Crystal, Symmetry, System, Theory, Remark, Result
alpha-SnO, P4/nmm, -1.6% biaxial strain in the (001) plane, LDA, -, density of electronic states g(E) within roughly 0.2 eV on either side of the Fermi level 0.076 states/eV per atom; elastic strain energy 5.343 meV/atom; avg. in-plane stress (+ = tension) -3.205 GPa
TaW4, "Fmmm, orthorhombic", -, PBE, -, density of electronic states g(E) within roughly 0.2 eV on either side of the Fermi level 0.401 states/eV per atom
TaHfN, "P4/nmm, tetragonal", -, PBE, -, density of electronic states g(E) within roughly 0.2 eV on either side of the Fermi level 0.469 states/eV per atom; polycrystalline shear modulus in the Voigt-Reuss-Hill approximation 78.38 GPa; polycrystalline Young's modulus (Hill) 208.8 GPa; elastic modulus C11 354.1 GPa; elastic modulus C12 160.5 GPa; elastic modulus C13 145.4 GPa
FeB-type TiSi, Pnma, -, SCAN, -, density of electronic states g(E) within roughly 0.2 eV on either side of the Fermi level 0.268 states/eV per atom
TaCrN2, "P3m1, trigonal", lattice parameters set to TaNbN2 values, PBE, -, density of electronic states g(E) within roughly 0.2 eV on either side of the Fermi level 0.547 states/eV per atom; mean carrier speed at the Fermi energy 3.022 10⁵ m/s; spin polarization P close to the Fermi level 5.09 %; largest atomic spin magnetic moment 2.159 Bohr magnetons
ReMoSe4, -, sheet, PBEsol, -, density of electronic states g(E) within roughly 0.2 eV on either side of the Fermi level 0.421 states/eV per atom
PdAg3, "I4/mmm, tetragonal", "ε_[001] = -1.5%, uniaxial", PBEsol, -, density of electronic states g(E) within roughly 0.2 eV on either side of the Fermi level 0.289 states/eV per atom; mean carrier speed at the Fermi energy 9.999 10⁵ m/s
PdFe, P-6m2, -, PBEsol, doubtful, density of electronic states g(E) within roughly 0.2 eV on either side of the Fermi level 0.887 states/eV per atom